Computed values

Ag$_{5}$Cu$_{3}$ (I4mm) was studied in DFT-PBEsol (remark: without LO-TO splitting), where its highest Γ-point phonon frequency equals 211 cm^-1.
the (11$\bar{2}$0) InSbTe$_{2}$ surface (R3m) (4.3 Å slab) was studied in DFT-HSE06, where its EA equals 3.49 eV.
C incorporated on the N sublattice (C$_{\mathrm{N}}$) (site 2 of 2) in N$_{3}$Sc$_{4}$Zn (P6$_{3}$/mmc) (16.7% C substitution) was studied in r2SCAN+D3(BJ)-ATM, where its electronic density of states near the Fermi level (within about 0.4 eV) equals 0.369 states/eV per atom.
Within HSE12s, the (100) surface of Mg2Ir2Al (Immm) (7.8 Å film) is found to have a work function of 4.21 eV.
A sheet of Cu2SnBr6 was studied in GAM, where its ionization potential (IP) equals 5.82 eV.
Within DFT-r2SCAN, the (110) surface of FrZnI3 (Cmc2_1) (14.5 Å thin film) is found to have a calculated lowest direct band-gap energy E$_{dir}$ of 3.760 eV.
Within DFT-HSE06, Ni substituting for Co in Nb2Cr3Co (R-3m) (1 in 4) (remark: doubtful: a missing or small moment may come from starting with too little spin, or none) is found to have a substitution energy E$_{sub}$ of -0.64 eV.
Within DFT-HSE06, a neutral Zr-on-Ta antisite in Zr3TaN4 (R-3m) (32-atom cell, from the pure elements) (remark: doubtful: it includes the strain energy of another functional's geometry) is found to have a defect formation energy of -1.83 eV.
Within WC, NbO$_{4}$V (I4$_{1}$/a) is found to have a max. atomic spin moment m$_{s}$ of 1.749 μ_B.
Within DFT-HSE06, AuCuNi$_{2}$ (P4mm) is found to have a calculated band gap of 0.00 eV.
Within DFT-r2SCAN, the (100) Mn$_{3}$Pd$_{7}$ surface (C2/m) (6.8 Å slab) (remark: not the ground state; doubtful: it includes the strain energy of another functional's geometry) is found to have a γ$_{surf}$ of 1.63 J/m².
the (110) CuY$_{3}$Zn$_{2}$ surface (P4/mmm) (9.8 Å slab) was studied in DFT-HSE06, where its electronic density of states near the Fermi level (within about 0.2 eV) equals 0.609 states/eV per atom.
AlFeRuTa (F$\bar{4}$3m) was studied in PET-OMat-S+D3(BJ) (machine-learned potential), where its polycrystalline longitudinal sound velocity equals 6.103 km s⁻¹, its transverse acoustic velocity v$_{T}$ in polycrystalline form equals 3.471 km s⁻¹ and its Debye characteristic temperature from elastic data equals 482.0 K.
Bi incorporated on the Se sublattice (Bi$_{\mathrm{Se}}$) (site 4 of 6) in Hf$_{3}$S$_{2}$Se$_{6}$Ti (P3m1) (substitution level 1/18) was studied in r2SCAN+D3(BJ), where its calculated ε(lowest unoccupied) − ε(highest occupied) equals 0.000 eV.
Within DFT-PBEsol, Zn incorporated on the Ni sublattice (Zn$_{\mathrm{Ni}}$) (next to 3 Ni, 6 Ru and 5 Si) in NiRuSi (P3m1) (substitution level 1/12) is found to have a substitution energy E$_{sub}$ of 1.13 eV.
The (010) surface of Sn2Ge3Te5 (Cm) (8.5 Å film) was studied in DFT-HSE06, where its calculated band gap equals 0.85 eV.
Within DFT-HSE06, the (010) double perovskite IrLa$_{2}$O$_{6}$Zn surface (5.7 Å slab) is found to have a magnetic moment of 0.10 μB per atom.
Within DFT-r2SCAN, the (10$\bar{1}$1) Ag$_{2}$BaGa$_{2}$Mg$_{2}$ surface (R$\bar{3}$m) (3.9 Å slab) is found to have an electronic density of states near the Fermi level (within about 0.2 eV) of 0.542 states/eV per atom.
Within DFT-PBEsol, the (010) surface of HfW2RuO8 (Cmm2) (6.9 Å film) is found to have an electronic density of states near the Fermi level (within about 0.2 eV) of 0.483 states/eV per atom.
Sb incorporated on the Ge sublattice (Sb$_{\mathrm{Ge}}$) in GeLa$_{3}$Se$_{2}$ (C2/m) (substitution level 1/5) was studied in DFT-HSE06, where its substitution energy E$_{sub}$ equals -0.65 eV.
Within DFT-HSE06, Co incorporated on the Si sublattice (Co$_{\mathrm{Si}}$) (site 6 of 9) in CSi$_{9}$Sn$_{2}$ (P3m1) (substitution level 1/27) is found to have a substitution energy E$_{sub}$ of 2.25 eV.
Within DFT-r2SCAN, the (110) Al$_{5}$CoCu$_{2}$Ni$_{2}$ surface (P4mm) (8.2 Å slab) is found to have a magnetic moment of 0.09 μB per atom.
Within MACE-MPA-0 (machine-learned potential), O$_{8}$Sc$_{2}$V$_{3}$ (C2/m) is found to have a Hill-averaged shear modulus G$_{H}$ of 49.09 GPa, an E$_{VRH}$ of 134.1 GPa, a ν$_{VRH}$ of 0.365, a polycrystalline longitudinal sound velocity of 7.465 km s⁻¹, a transverse acoustic velocity v$_{T}$ in polycrystalline form of 3.438 km s⁻¹ and a Debye characteristic temperature from elastic data of 512.3 K.
Within PET-OMAD-S (machine-learned potential), a neutral tungsten vacancy (VW) (site 2 of 2) in TiNbW2N4 (Amm2) (24-atom host supercell, chemical potentials taken from the elemental phases) is found to have a defect formation energy of 0.15 eV.
the (10$\bar{1}$0) AlCu$_{5}$ surface (P$\bar{6}$2m) (3.8 Å slab) was studied in DFT-HSE06, where its calculated band gap equals 0.00 eV.
P incorporated on the Se sublattice (P$_{\mathrm{Se}}$) in SSe$_{2}$Zn$_{3}$ (I$\bar{4}$m2) (substitution level 1/10) was studied in DFT-HSE06, where its calculated largest spacing between adjacent energy levels near the Fermi level equals 2.513 eV and its calculated ε(lowest unoccupied) − ε(highest occupied) equals 0.000 eV.
Bi incorporated on the Se sublattice (Bi$_{\mathrm{Se}}$) (site 4 of 4) in PtSe$_{4}$Sn (P$\bar{3}$m1) (substitution level 1/24) was studied in rVV10, where its length of lattice vector a equals 3.896 Å, its lattice parameter c equals 22.19 Å, its average nearest-neighbor distance at the 3-coordinate dopant site equals 3.098 Å and its atomic volume change ΔΩ/Ω$_{0}$ equals 0.424 %.
Within DFT-HSE06, Ru9Ir (P-6m2) is found to have a formation energy per atom of -0.02 eV per atom.
Within DFT-PBEsol, Er incorporated on the Gd sublattice (Er$_{\mathrm{Gd}}$) in Th3P4-type Gd$_{3}$S$_{4}$ (16.7% Er substitution) is found to have a length of lattice vector a of 8.279 Å, an average nearest-neighbor distance at the 8-coordinate dopant site of 2.869 Å and an atomic volume change ΔΩ/Ω$_{0}$ of -0.253 %.
Within DFT-PBEsol, a neutral vacant In site (Vac$_{\mathrm{In}}$) in Al$_{4}$InN$_{5}$ (Imm2) (50-atom supercell, referenced to the pure elements) is found to have a defect formation energy of 5.96 eV.
Within DFT (LDA), Ag incorporated on the Au sublattice (Ag$_{\mathrm{Au}}$) in AuBaCu (P$\bar{6}$m2) (substitution level 1/8) (remark: doubtful) is found to have an electronic density of states near the Fermi level (within about 0.4 eV) of 0.394 states/eV per atom.
Within DFT-HSE06, Sn incorporated on the In sublattice (Sn$_{\mathrm{In}}$) in Ag$_{2}$InSSe$_{2}$ (Cc) (substitution level 1/6) is found to have a substitution energy E$_{sub}$ of -0.30 eV.